[r²SCAN+rVV10] silver indium sulfide (Pmn21, No. 31): sunlight absorbed by an opaque piece = 77 %, daylight through a 10 nm film = 65 %, width of hyperbolic range = 0.00 eV, mean interband ε2 from 800 to 2500 nm = 2.2
[r²SCAN+U] Fe2RhO6 (P42/mnm): sunlight absorbed by an opaque piece = 61 %, daylight through a 10 nm film = 45 %, width of hyperbolic range = 0.00 eV, mean interband ε2 from 800 to 2500 nm = 17
[r2SCAN] CaAgP (P-62m): sunlight absorbed by an opaque piece = 62 %, daylight through a 10 nm film = 38 %, width of hyperbolic range = 0.00 eV, mean interband ε2 from 800 to 2500 nm = 1.7
[r²SCAN+rVV10] BaCd2SbP (P3m1, No. 156): sunlight absorbed by an opaque piece = 62 %, daylight through a 10 nm film = 31 %, width of hyperbolic range = 0.00 eV, mean interband ε2 from 800 to 2500 nm = 2.0
[r2SCAN] LaSbO (C2/m, No. 12): sunlight absorbed by an opaque piece = 52 %, daylight through a 10 nm film = 48 %, width of hyperbolic range = 0.99 eV, mean interband ε2 from 800 to 2500 nm = 26
[r2SCAN] Ba2AgGe2Si (Fmmm, No. 69): sunlight absorbed by an opaque piece = 57 %, daylight through a 10 nm film = 30 %, width of hyperbolic range = 0.00 eV, mean interband ε2 from 800 to 2500 nm = 16
[r²SCAN+rVV10] SrCa2N (R-3m, No. 166): sunlight absorbed by an opaque piece = 58 %, daylight through a 10 nm film = 63 %, width of hyperbolic range = 0.21 eV, mean interband ε2 from 800 to 2500 nm = 11
[r²SCAN+rVV10] inverse perovskite Ba3PbO: sunlight absorbed by an opaque piece = 60 %, daylight through a 10 nm film = 35 %, mean interband ε2 from 800 to 2500 nm = 12
[r2SCAN] PtAsP (P21/c, No. 14): sunlight absorbed by an opaque piece = 52 %, daylight through a 10 nm film = 17 %, width of hyperbolic range = 0.00 eV, mean interband ε2 from 800 to 2500 nm = 2.1
[r2SCAN] Cu6ScO8 (Fm-3m): sunlight absorbed by an opaque piece = 74 %, daylight through a 10 nm film = 67 %, mean interband ε2 from 800 to 2500 nm = 8.1
[r²SCAN+rVV10] K2Tl2Te2Se (C2/m, No. 12): sunlight absorbed by an opaque piece = 64 %, daylight through a 10 nm film = 66 %, width of hyperbolic range = 0.69 eV, mean interband ε2 from 800 to 2500 nm = 13
[r2SCAN] BaCaAu2P2 (P-3m1): sunlight absorbed by an opaque piece = 61 %, daylight through a 10 nm film = 31 %, width of hyperbolic range = 0.00 eV, mean interband ε2 from 800 to 2500 nm = 9.2